TiHf<sub>3</sub>N<sub>4</sub> in Cmmm, +1% (100) biaxial strain
functional: DFT (r2SCAN)
cell volume per atom: 11 Å^3/atom